1. Ba4Li3AgHf2S10 (P1): r2SCAN (remark: doubtful: it includes the strain energy of another functional's geometry) ΔE_mix vs. C2/m Ba₂Li₂HfS₅ and C2/m Ba₂Ag₂HfS₅ 2.416 meV/atom
2. Ag3 Ba4 Hf2 Li1 S10 (P1, #1): r2SCAN (remark: doubtful: it includes the strain energy of another functional's geometry) ΔE_mix vs. C2/m Ba₂Li₂HfS₅ and C2/m Ba₂Ag₂HfS₅ 7.333 meV/atom